Calculated properties

Q: What does LAK on r²SCAN geometries give for an H atom (neighbours Ga at 1.62 Å (which has 3 O), Zn at 1.79 Å (3 O); nearest O at 2.58 and 2.61 Å) at an O vacancy with one H 2.2 Å away (charge 0; as H on metal; the missing O was bonded to 2 Ga and 1 Zn; the metals nearest to the vacant site are Ga at 1.8 Å, Ga at 2.0 Å, Zn at 2.4 Å, Ga at 3.1 Å and Ga at 3.1 Å) in Ga-Zn-O in the amorphous phase (Ga:Zn at. ratio 5:1) (remark: a learned potential made the glass; this form is never the stable one in HSE06)?
A: The s-projected atomic spin population (PAW sphere) is 0.002 electrons.